orthorhombic zirconium disilicide (No. 63), unsupported nanowire of diameter 0.93 nm with its axis along [001], made, Zr$_{5}$Si$_{10}$ per period, 15 atoms in total
functional: RPBE on rescaled r2SCAN geometries
remark: partly reconstructed from the ideal cut
largest atomic moment, m$_{max}$: 0.33 μB
algebraically smallest magnetic moment on any atom (largest moment defined as positive): -0.01 μB
summed site magnetic moments Σm_i per 15-atom cell: 0.37 μB